Simulation summary

[r2SCAN+rVV10] tetragonal TiTeF8 in #121: computed band-gap energy = 2.93 eV